DFT results

Calculations on Ni4GeSi3 (space group Amm2) with LDA yield a volume of 11.3 Å³ per atom.

With HSE06@PBE, we obtain for β-SiC (biaxially strained by +0.5% in the (001) plane) a calculated energy band gap of 2.17 eV. When unstrained SiC (3C, F-43m) is measured, the band gap is 2.3 eV (indirect).

With non-SCC DFTB (tight binding), we obtain for w-BN (space group P63mc) (+3.38% shear strain between [1-100] and [11-20]) a lowest zone-center optical phonon frequency (negative if imaginary) of 461.1 cm^-1.

Calculations on WMoSSe3 (space group P3m1) (biaxially strained by -1.5% in the (0001) plane) with HSE06@PBE yield a calculated energy band gap of 0.95 eV.

Calculations on AlCNi3 (space group Pm-3m) (same cell size and shape as MgCNi3) with MACE-MPA-0 (machine-learned potential) (remark: without LO-TO splitting) yield a highest Γ-point phonon frequency of 479 cm^-1.

With r²SCAN, we obtain for the strontium calcium chromium oxide Sr3CaCr4O12 (space group Pm) a net magnetic moment μ of 0.00 μB/atom.

Calculations on the magnesium gadolinium europium phosphide MgGdEuP2 (space group Cmc2_1) with PBE+U yield a net magnetic moment μ of 2.98 μB/atom.

With GGA-PBEsol, we obtain for the copper indium aluminum oxide Cu2InAlO4 (space group C2/m) a θD from the mean sound velocity of 449.3 K.

Calculations on the indium aluminum oxide In3AlO6 (space group R3) (biaxially strained by -1.2% in the (0001) plane) with HSE06@PBE yield a calculated energy band gap of 3.46 eV.

Calculations on the lithium titanium iron oxide Li4Ti5Fe3O16 (space group Cm) with r²SCAN yield a maximum spin magnetic moment on a single atom of 4.070 μB.

With HSE06@PBE, we obtain for the lutetium yttrium indium oxide LuYIn2O6 (space group P3m1) (pressurized to 9 GPa) a calculated Eg^dir of 3.479 eV.

Calculations on Na2Bi2O3Se (space group Imm2) with HSE06@PBE yield a calculated Eg^dir of 2.259 eV.

Calculations on the indium gallium phosphide In2GaP3 (space group I-4m2) (biaxially strained by -1% in the (110) plane) with WC yield an average electron effective mass of 0.07 mₑ.

With PBE+D3, we obtain for intermetallic LaCu2 (space group P6/mmm) (biaxially strained by -1.5% in the (11-20) plane) a density of states N(E) averaged over approximately EF ± 0.2 eV of 0.587 states/eV per atom and a Fermi-surface average of vF of 5.463 10⁵ m/s.

With GGA-PBEsol, we obtain for Lu2Hf2O7 pyrochlore a shear modulus (VRH average) of 97.70 GPa, an E_VRH of 248.7 GPa, an elastic constant C11 of 331.6 GPa, an elastic constant C12 of 107.7 GPa, an elastic constant C44 of 89.23 GPa and a Poisson's ratio νH in the Hill approximation of 0.273.

Calculations on GeF4 (space group I4/mmm) (pressurized to 2 GPa) with optB88-vdW yield an average electron effective mass of 0.63 mₑ.

Calculations on an ultrathin sheet of zirconium tin sulfide ZrSnS4 with GGA-PBEsol yield an E_vac − E_VBM of 6.52 eV.

Calculations on the rubidium bismuth oxide RbBiO2 (space group R-3m) with MACE-MPA-0 (machine-learned potential) yield a compression modulus of 65 GPa.

With r2SCAN+D4, we obtain for intermetallic AgIn (space group P4/mmm) (biaxially strained by +1.2% in the (001) plane) a volume of 20.4 Å³ per atom.

With LAK, we obtain for CuGeAl2S5 (space group P3m1) a density of states N(E) averaged over approximately EF ± 0.2 eV of 0.340 states/eV per atom.

Calculations on Ca3Y3Sn2 (space group Pmmm) with GGA-PBEsol yield a volume of 28.4 Å³ per atom.

Calculations on PbCaTiZrO6 (space group F-43m) with r²SCAN yield a heat of formation of -3.04 eV/atom.

Calculations on Ga3PAs2 (space group Imm2) with GFN1-xTB (tight binding) yield an E − E(Pmn21 ordering) of -4.244 meV/atom.

With PBE+D3(BJ), we obtain for CdI2-type HfS2 (uniaxial [1-100] strain of -2%) an εs of 30.8. As measured, unstrained HfS2 (CdI2 type, P-3m1) has a static permittivity of 23.1 (in the basal plane, 298 K, infrared reflectance).